Calculated properties

low-density amorphous InGaZnO4 (5.24 g/cm³), O atom (bonded to 1 Ga and 3 Zn; 3.39 Å from the defect) at an O vacancy holding one H (charge +1; as H on metal; the missing O was bonded to 2 In and 2 Zn; nearest metals In at 2.2 Å, Zn at 2.3 Å, Zn at 3.2 Å, In at 3.3 Å and Ga at 3.5 Å) by HSE06 on r²SCAN geometries (remark: such values missed their lab check; a learned potential made the glass; includes a lasting rearrangement of the glass) => ¹⁷O QCC (C_Q) -3.13 MHz
a single Ru adatom on Ru(0001) with Sb in a quarter of its top layer by transition-state theory on r²SCAN+rVV10 with PBEsol's prefactor (remark: not checked against measurements; functionals disagree on its spin; the slab's magnetism may be an artefact; the added element's arrangement is assumed; the prefactor is assumed, and may be tenfold off) => Γex per path for adatom exchange with a surface atom at 25 °C 31 s⁻¹, Γex per path for adatom exchange with a surface atom at 100 °C 4800 s⁻¹, Γex per path for adatom exchange with a surface atom at 250 °C 1.5e+06 s⁻¹, Γex per path for adatom exchange with a surface atom at 400 °C 3.6e+07 s⁻¹
Cu(111) with adsorbed NH3 and no other surface species or termination layer, undissociated, 1.14 molecules/nm² by r²SCAN+rVV10 (remark: this method missed its lab check) => electronic adsorption energy ΔE_ads, exothermic negative -0.81 eV
the gas-phase reaction Ru(CO)4(PMe3) → Ru(CO)4 + PMe3 by r²SCAN-D4//PBE0-D3(BJ) (remark: this method missed its lab check) => bond dissociation enthalpy (BDE) at 298 K 199.6 kJ/mol
β-Si3N4(0001) slab carrying 6.0 OH and 6.0 NH surface groups per nm², MoOF4 adsorbed, surface cell area 1.50 nm² by r²SCAN+rVV10 (remark: includes a surface proton's move; the slab has a lower form) => adsorption-induced change in cell dipole moment, positive with the positive end outward -0.20 e Å, vibrational zero-point term in the adsorption energy 0.02 eV, harmonic adsorption entropy at 250 °C and 1 bar -175 J/(mol K)
slab model of the orthorhombic Pca21 HfO2 (001) surface (free-standing, 6 cation layers), 2 adsorbed H2O per face in a 26 Å² cell, negative face given 1 H⁺ taken from the positive face, polar direction c by HSE06 on r²SCAN+rVV10 geometries (remark: not checked against measurements; sensitive to the arrangement of H; the k-mesh can miss a band edge) => ionization energy (IE) of the surface toward which the polarization points 6.78 eV, ionization energy of the negative polar surface 5.90 eV, P+ surface electron affinity 1.55 eV, P− surface electron affinity 0.67 eV, theoretical electronic band gap (counting any surface states) 5.2 eV
isolated neutral K–Tc atom pair, μ < 0 if Tc is δ−, lowest-energy electronic solution found by scalar-relativistic r²SCAN => dipole moment with the atoms 1.2 Å apart 0.85 D, dipole moment with the atoms 1.3 Å apart 0.66 D, dipole moment with the atoms 1.4 Å apart 0.12 D, dipole moment with the atoms 1.5 Å apart -0.54 D, dipole moment with the atoms 1.6 Å apart -1.23 D, dipole moment with the atoms 1.8 Å apart -2.72 D
near-interface O dangling bond bonded to three Hf for a-HfO2 on 1L-WS2, d_int = 1.5 Å (in a-HfO2, from interface #2) by HSE06+D3(BJ) (remark: one site in one model; the defect moves or rebonds away from this site; this method missed its lab check; includes rebonding) => offset ΔQ of the potential energy minima in the configuration coordinate diagram, +1/-1 9.4 amu^½ Å
pseudomorphically strained Ti thin film on an adsorbate-free TiC(100) substrate by rev-vdW-DF2 (remark: the same calculation in r2SCAN+rVV10 missed its lab check on wetting) => differential formation energy per atom of monolayer 1, unstrained bulk metal reference (wetting if negative) 0.13 eV, film growth energy per atom for monolayer 2, referenced to the relaxed bulk metal -0.34 eV, film growth energy per atom for monolayer 3, referenced to the relaxed bulk metal 0.16 eV, formation energy of the first monolayer per unit area, from the bulk metal and the bare substrate 0.22 J/m2, mean adatom binding energy in the first ML, gas-phase atom reference (positive = bound) 5.26 eV
OH-terminated amorphous SiO2 (4.1 OH nm⁻²), RuO4 adsorbed on a full inhibitor layer of CF3COOH (bound by CF3COOH + OH* → C2O2F3* + H2O; 3.4 per nm²), less one molecule per cell,, surface cell area 1.45 nm² by optB88-vdW//r²SCAN+rVV10 (remark: not checked against measurements; one patch of a glass that a learned potential made; the slab has a lower form) => molecular adsorption energy (negative if bound) -0.53 eV
a free-standing (111) film of 10 cation layers cut from polar orthorhombic (Pca21) ZrO2, polar axis c, with 1 × (OH⁻ added on the positive face and H⁺ added on the negative face) per 46 Å² cell by r²SCAN+rVV10 (remark: not checked against measurements) => layer-averaged cation Bader charge (cation layer 7, numbered from the positive face of the polarisation) 2.68 e, layer-averaged cation Bader charge (cation layer 8, numbered from the positive face of the polarisation) 2.68 e, layer-averaged cation Bader charge (cation layer 9, numbered from the positive face of the polarisation) 2.68 e, layer-averaged cation Bader charge (cation layer 10, numbered from the positive face of the polarisation) 2.65 e
the gas-phase dissociation InMe(NH2)2⁻ → InMe(NH2) + NH2⁻ by ωB97M-V//ωB97X-D3(BJ) (remark: not checked against measurements) => fragmentation energy at 0 K 2.77 eV
reaction Ti(N(CH3)2)4(g) + Al(CH3)3(g) + 7/2 H2(g) → TiAl(s) + 4 HN(CH3)2(g) + 3 CH4(g) by optB88-vdW//rev-vdW-DF2 (remark: this method missed its lab check, putting depositions too far uphill) => electronic reaction energy ΔEr -0.60 eV, ΔrG at 200 °C, pi = 1 bar for every gas -0.83 eV, ΔrG at 300 °C, pi = 1 bar for every gas -1.01 eV, ΔrG at 400 °C, pi = 1 bar for every gas -1.16 eV
wurtzite GaN (P63mc), vacancy of Ga next to a vacancy of N, charge +2, spin 1, about Cs symmetry, nucleus: Ga with 4 N at 1.87 to 1.97 Å, 4.67 Å from the atom with the most spin by DD-PBE0 on HSE06 geometries (remark: the isotropic part lacks core polarization) => ⁶⁹Ga isotropic hyperfine coupling -12.6 MHz, dipolar hyperfine coupling T(⁶⁹Ga) (A∥ = A_iso + 2T) 1.08 MHz
bare C54-TiSi2(001), surface Ti atom (bonded to H and 8 Si, and to P of the adsorbate; level with the adsorbate-free surface's top heavy atom) beside reacted PH3 (split into PH2 (on Si and Ti) and H (on Si and Ti)), coverage 0.64 per nm² by r²SCAN ΔSCF on r²SCAN+rVV10 geometries (remark: its lab check passed, but had no case like this; the thin slab distorts; the surface is metastable, as it has a lower form; its calibration, in a metal, may not carry over; other products may be lower) => binding energy of the Ti 2p3/2 photoemission line (zero at the Fermi level, calibrated using one measured line) 453.85 eV
Cl-passivated Si(001)-(2×1) with −3.0% biaxial in-plane strain, reaction H2(g) + Cl* → H* + HCl(g) (exchange with a surface group; the two bonds swap partners) at a surface Si atom, 2.22 nm² supercell by RPBE//r²SCAN+rVV10 (remark: not checked against measurements) => Ea (relative to the adsorbed state) 2.18 eV, TS energy vs. separated reactants 2.18 eV, reverse barrier from the adsorbed products 1.73 eV
clean W(110) surface, (cyclopentadienyl)tris(dimethylamido)hafnium adsorbed on a full inhibitor layer of aniline (bound by aniline → C6H6N* + ½ H2; 2.0 per nm²), less one molecule per cell,, surface cell area 1.48 nm² by optB88-vdW//r²SCAN+rVV10 (remark: not checked against measurements) => molecular adsorption energy (negative if bound) -1.92 eV
reaction Co(CO)3(NO)(g) + 2 SiH3CH3(g) → CoSi2(s) + 3 CO(g) + 2 H2(g) + NO(g) + 2 CH4(g) by RPBE//rev-vdW-DF2 (remark: this method missed its lab check, putting depositions too far uphill) => electronic reaction energy ΔEr 1.62 eV, ΔrG at 200 °C, pi = 1 bar for every gas -1.40 eV, ΔrG at 300 °C, pi = 1 bar for every gas -1.99 eV, ΔrG at 400 °C, pi = 1 bar for every gas -2.58 eV
4H-SiC (P63mc), O_C-O_i pair, 4H polytype, charge +1, spin 1/2, on the hexagonal site of C, about Cs symmetry, nucleus: C with 4 Si at 1.87 to 1.89 Å, 4.68 Å from the atom with the most spin by HSE06 (remark: this charge is never the stable one) => ¹³C hyperfine tensor eigenvalue with the smallest absolute value 16.0 MHz, principal ¹³C hyperfine coupling constant of intermediate magnitude 16.2 MHz, largest-magnitude principal value of the ¹³C hyperfine tensor 21.2 MHz, core-polarization contribution to the ¹³C isotropic hyperfine coupling constant -1.38 MHz
the reaction Ta(NH3)Cl2* → Ta(HCl)(NH2)Cl* on N-terminated ε-TaN(10-11) by rev-vdW-DF2 (remark: further bonds break past the saddle) => r(N···H) of the scissile bond in the transition structure 1.79 Å, Cl-H bond length in the transition state (forming bond) 1.38 Å, ν_imag of the transition state (magnitude, slab frozen) 297 cm-1, transition-state net Bader charge of the adsorbate 0.37 e, zero-point energy correction to the forward activation energy -0.18 eV
Al1 Cu1 (C2/m), point defect Ti_Al, Al(2d) site, cell angle β = 125° by r2SCAN => relaxation volume V_rel calculated with a supercell of 240 lattice sites 4.5 Å3, shortest defect–Cu distance 2.43 Å, Bader charge on the Ti point-defect atom 1.26 e
gaseous SeCl(SH), name: chloro(sulfanyl)selenium by ωB97M-V//ωB97X-D3(BJ) => Se 4p AO contribution to the ionized MO (vertical ionization) 73 %, Cl 3p AO contribution to the ionized MO (vertical ionization) 20 %, √⟨r²⟩ of the orbital emptied upon vertical ionization 1.7 Å
gaseous GeF(NH2)3⁻, doublet, anion of: triaminofluorogermane by ωB97X-D3(BJ) (remark: the ion is at best metastable) => ZPVE 2.143 eV
aqueous cleavage of the Si-H bond of SiH-H on an edge of a ten-atom cage cut from silicon and capped with H, as on a (100) face (a cluster model of silicon) by water, +3 explicit H2O, pure H2O, direct, no adduct by r²SCAN-D4/SMD//B3LYP-D4 (remark: this method missed its lab check) => relative Gibbs energy of the pre-reactive complex (25 °C, separated reactants as zero) 20.7 kJ/mol, ΔGTS relative to the free reactants at 25 °C (Si–O formed, Si–H broken, 4 H transferred) 110.3 kJ/mol, Gibbs free energy of the product complex relative to the separated reactants at 25 °C -35.9 kJ/mol